Simulation summary

1. Σ9 (111)/(-1-15)[1-10] asymmetric tilt grain boundary in bcc Ta: r2SCAN (remark: may depend on the cell's size) nearest-neighbor Ta-Ta distance (shortest) 2.54 Å